* RuAl (CsCl structure) Σ3 (111)[1-10] STGB containing Ti substituted for Ru, 3.24 solute atoms per nm²: r2SCAN shortest Ti-Ru distance 2.24 Å, shortest Ti-Al distance 2.68 Å, Bader charge of the Ti solute 1.17 e, expansion normal to the boundary, relative to the clean one 0.05 Å
* Ti-decorated (11-22)[1-100] symmetric tilt grain boundary in hcp Ru, substituting for Ru, 1.06 solute atoms per nm²: r2SCAN shortest Ti-Ru distance 2.64 Å, Bader charge of the Ti solute 1.46 e, expansion normal to the boundary, relative to the clean one 0.01 Å